Simulation summary

MgNbNi$_2$ (P4/mmm, No. 123) | AM05 | E$_f$ -0.14 eV per atom
Cu$_{10}$InSn (C2/m, No. 12) | DFT-r2SCAN | atomic volume 13.1 Å³ per atom
Sn4SSeTe2 (R3m), (11-20) in-plane biaxial strain of +3.6%, no out-of-plane cell relaxation | PET-OMat-S (machine-learned potential) | average in-plane stress (tensile positive) 1.922 GPa
HfMnGe (P-62m) | DFT-PBEsol (remark: doubtful: two programs disagree under PBEsol) | spin polarization ratio near the Fermi energy -21.40 % | largest single-site spin moment (m$_{max}$) 2.264 μ_B
ScAsO$_4$ (I4$_1$/a, No. 88) | DFT-HSE06 | atomic volume 10.3 Å³ per atom
TiAs$_2$O$_6$F$_2$ (P$\bar{3}$, No. 147) | DFT-r2SCAN | ε$_∞$ (isotropic average) 3.207 | direction-averaged n(0) 1.791 | linear birefringence (e-ray index minus o-ray index) -0.253
CaAl2Se4 (I-4) | DFT-r2SCAN | crystallographic density D$_x$ 3.639 g/cm³ | mean nearest-neighbour (NN) spacing 2.466 Å | lattice parameter a 6.576 Å | lattice constant c 8.651 Å | mean Ca-site bond distance (CN = 4) 2.945 Å
Ru$_2$Cu (I4/mmm, No. 139) | r²SCAN+rVV10 | resistivity–mean free path product in the basal plane 5.625 10⁻¹⁶ Ω m² | ρλ product along [001] 12.23 10⁻¹⁶ Ω m²
ZnHgSe$_2$ (P3m1, No. 156), in the CdHgSe$_2$ lattice | SOGGA11 | lowest zone-centre optic mode frequency (negative when imaginary) -30.53 cm-1
Ca$_2$AgAl$_7$ (P$\bar{4}$m2, No. 115), in the La$_2$AgAl$_7$ lattice | rev-vdW-DF2 | mean density of states in a window of roughly ±0.2 eV centred on E$_F$ 0.269 states/eV per atom
TiNbMoGe (P4mm, No. 99) | r²SCAN+rVV10 | E$_f$ -0.36 eV per atom
Ga$_4$N$_3$As (P3m1, No. 156), +1.5% (10$\bar{1}$0) biaxial strain | HSE12 | computed energy band gap 0.00 eV